Simulation summary

With r2SCAN, we obtain for the (1 3 -1) Sc₃Au₂AgO₆ surface in C2/m a valence band maximum below the vacuum level of 5.3 eV.
As measured, HgSe (F-43m) has an ionisation energy of 5.8 eV (photoelectric threshold). With r2SCAN+rVV10, we obtain for the (10-10) cinnabar-type HgSe surface a valence band maximum below the vacuum level of 5.7 eV.
With r2SCAN+rVV10, we obtain for the (1 0 0) CdS₂ surface in P2₁/c a valence band maximum below the vacuum level of 5.2 eV.
With r2SCAN+rVV10, we obtain for the (001) surface of GeBr2 in Pnma a valence band maximum below the vacuum level of 6.1 eV.
With r2SCAN+rVV10, we obtain for the (11-20) BN surface in P3m1 a valence band maximum below the vacuum level of 6.8 eV.
With r2SCAN, we obtain for the (0 0 1) CaLi₂GeO₄ surface in I-42m a valence band maximum below the vacuum level of 5.3 eV.
Calculations on the (0001) surface of Sr6WO6F6 in R-3 with r2SCAN+rVV10 yield a valence band maximum below the vacuum level of 5.6 eV.
With r2SCAN, we obtain for the (0 0 1) T-TaYO₄ surface a valence band maximum below the vacuum level of 7.5 eV.